PBEsol predicts that a (11-20)-oriented surface of zirconium carbosulfide MAX phase (8.5 Å thick film) has a D(E) averaged from about 0.2 eV below to about 0.2 eV above EF of 0.467 states/eV per atom.